Computed values

rev-vdW-DF2 predicts that an ordered monolayer of the phosphonic acid C6H7O3P (R-PO(OH)2 → RPO3H* + ½ H2, R = phenyl) on unmodified silver (111) (3.47 molecules per square nanometre, with 1 in the computational cell) (remark: this kind of calculation missed its lab check; such tilts were far too large) has a chain tilt with respect to the substrate normal of 28 degrees.
rev-vdW-DF2 predicts that an ordered monolayer of the phosphonic acid C11H26NO3P (R-PO(OH)2 → RPO3H* + ½ H2, R = 11-aminoundecyl) on unmodified aluminum (111) (4.84 molecules per square nanometre, with 1 in the computational cell) (remark: this kind of calculation missed its lab check; such tilts were far too large) has a chain tilt with respect to the substrate normal of 35 degrees.